Simulation summary

- ordered Mg0.5Hg0.5Te [R3m, #160], 300 K: r2SCAN+rVV10 lattice thermal conductivity 1.6 W/(m·K), lattice thermal conductivity κ_pure of isotopically pure material 1.6 W/(m·K), lattice thermal conductivity at a grain size of 100 nm 1.1 W/(m·K), lattice heat diffusivity 1.3 mm²/s, volumetric heat capacity at constant volume 1.17 MJ/(m³ K), heat-capacity-weighted mean anharmonic linewidth relative to frequency (%) 5.8
- FeO8W2Y [P-1, #2], 300 K: r2SCAN+U ω at 50% κ_ph accumulation (100 nm grains) 63 1/cm, ω at 90% κ_ph accumulation (100 nm grains) 304 1/cm